Computed values

An In atom (bonded to 5 O; 3.96 Å from the defect) at interstitial H (charge -1; as H on metal; nearest metals Zn at 1.6 Å, Zn at 1.8 Å, Zn at 2.9 Å, In at 2.9 Å and In at 3.1 Å) in amorphous In-Zn oxide (In:Zn = 2:1) was studied in r²SCAN (remark: not checked against measurements; a learned potential made the glass; usually not the lowest form at this charge; without the cell's charged background, about 0.2 eV higher per unit of positive charge; with the core hole its sign may differ), where its initial-state In 1s binding-energy shift (relative to its element's mean in the defect-free film) equals 0.39 eV and its initial-state In 1s binding-energy shift (relative to the same atom without the defect) equals -0.06 eV.